Crystal, System, Method, Remark, Transition level above valence band of 4H-SiC (+1/0) [eV], Transition level below conduction band of 4H-SiC (+1/0) [eV], Transition level above valence band of amorphous SiO2 (+1/0) [eV], Transition level below conduction band of amorphous SiO2 (+1/0) [eV]
"substitutional silicon defect (Si_C) near the SiO2-on-SiC interface (4H polytype, (11-20) plane)", "2.0 Å into the 4H-SiC from interface 2, at a site bonded to 4 Si", HSE06, one site in one model; a metastable level; this method missed its lab check, 0.58, 2.56, 2.69, 4.78